| crystal | space group | case | functional | remark | result |
|---|---|---|---|---|---|
| GaZnMg$_{4}$ | P4/mmm, No. 123 | (110) slab, 4.6 Å thick film | r²SCAN | - | density of states within about 0.2 eV of the Fermi level 0.442 states/eV per atom |
| Ga$_{2}$InBaGe | C2, No. 5 | (100) slab, 4.8 Å thick film | mBEEF | doubtful | density of states within about 0.2 eV of the Fermi level 0.861 states/eV per atom |
| BiSc$_{3}$Te$_{2}$ | I4/mmm, No. 139 | (110) slab, 5.8 Å thick film | HSEsol | - | density of states within about 0.2 eV of the Fermi level 0.594 states/eV per atom |
| Au$_{3}$Hf$_{2}$ | P4/nmm, No. 129 | (100) slab, 3.5 Å thick film | PBEsol | - | density of states within about 0.2 eV of the Fermi level 0.902 states/eV per atom |
| Al$_{3}$Fe$_{4}$ | - | (001) slab, ~10 Å thick ({100} of the parent cubic lattice), outermost Al replaced by Ga | r²SCAN | - | density of states within about 0.2 eV of the Fermi level 0.335 states/eV per atom; spin polarisation near the Fermi level -15.48 %; largest spin moment on one atom 2.535 μB |
| Fe$_{3}$Cr$_{3}$GeAs$_{2}$ | P$\bar{6}$2m, No. 189 | (10$\bar{1}$0) slab, 10.2 Å thick film | r²SCAN | - | density of states within about 0.2 eV of the Fermi level 0.492 states/eV per atom; spin polarisation near the Fermi level -14.66 %; largest spin moment on one atom 3.457 μB |
| Mo$_{2}$NbS$_{2}$Se$_{4}$ | Cm, No. 8 | - | rVV10 | - | density of states within about 0.2 eV of the Fermi level 0.427 states/eV per atom |
| AlCuCoIr | - | (110) slab, thickness: approx. 8 Å | HSE03 | - | density of states within about 0.2 eV of the Fermi level 0.373 states/eV per atom; spin polarisation near the Fermi level -2.03 %; largest spin moment on one atom 2.042 μB |
| Al$_{3}$PdCo$_{2}$Zr$_{3}$ | P$\bar{6}$2m, No. 189 | (10$\bar{1}$0) slab, 12.0 Å thick film | r²SCAN+rVV10 | - | density of states within about 0.2 eV of the Fermi level 0.749 states/eV per atom |
| GdSi | Pnma, No. 62 | (010) slab, 7.7 Å thick film | PBEsol | - | density of states within about 0.2 eV of the Fermi level 0.963 states/eV per atom; spin polarisation near the Fermi level -35.62 %; largest spin moment on one atom 7.164 μB |
| ScRh2Si2 | I4/mmm | - | HSE06 | - | density of states within about 0.2 eV of the Fermi level 0.298 states/eV per atom |
| ZnRh$_{5}$W$_{4}$ | P4/mmm, No. 123 | (101) slab, 5.4 Å thick film | HSE06 | - | density of states within about 0.2 eV of the Fermi level 0.706 states/eV per atom |
| orthorhombic RuCrO4 | Cmmm | - | mBEEF | doubtful | density of states within about 0.2 eV of the Fermi level 0.370 states/eV per atom; spin polarisation near the Fermi level 50.55 %; largest spin moment on one atom 2.439 μB |
| Sn$_{2}$Ni$_{3}$Sb | Cmcm, No. 63 | (100) slab, 11.8 Å thick film | PBEsol | - | density of states within about 0.2 eV of the Fermi level 0.619 states/eV per atom |
| Pd$_{4}$BaB | Pnma, No. 62 | (001) slab, 17.9 Å thick film | r²SCAN | - | density of states within about 0.2 eV of the Fermi level 0.270 states/eV per atom |
| MoTa | P4/nmm, No. 129 | (100) slab, 9.6 Å thick film | r²SCAN | doubtful | density of states within about 0.2 eV of the Fermi level 0.902 states/eV per atom |